DFT results

When N on O's site near the interface of amorphous HfO2 on amorphous InGaZn4O7 (2.8 Å into the amorphous HfO2 from interface 2, at a site bonded to 3 Hf + 1 Zn) is calculated with TASK (remark: one site in one model; shallow levels aren't counted; includes a wider rearrangement of the stack; a more oxidized form may be more stable), the stable charge state at the a-InGaZn4O7 VBM is 5 e and the charge state of lowest formation energy at the conduction band minimum of amorphous InGaZn4O7 is -1 e.